Computed values

We ran HISS on Bi on the Y site (Bi_Y) in bixbyite yttrium sesquioxide (Y site surrounded by 6 O atoms averaging 2.28 Å away, m_tot(q = 0) = 0 μB, m_tot(q = -1) = 1 μB) (remark: one charge is never the lowest (negative U); the host also self-traps holes; such values missed their lab check) and found that its PL band width W(0 K) for hole capture by the -1 state is 0.50 eV.
We ran HISS on the Ni-Bi pair (Niᵢ–Bi_Si) in Si (elemental silicon) (total spin moment of 0 μB in the +1 charge state and 1 μB in the 0 charge state) (remark: the pair isn't bound at some charges; depends on the cell's size; such values missed their lab check) and found that its PL band width W(0 K) for hole capture by the 0 state is 0.06 eV.